DFT results

Compound  Symmetry  Case  Theory  Nearest-neighbour H–Sb distance, charge state +1 [Å]  Nearest-neighbour H–Al distance, charge state -1 [Å]
ordered Ga0.5Al0.5Sb  P-4m2  H in an interstitial position, alloy with ordered site occupancies  DD-RSH-CAM  1.74  1.82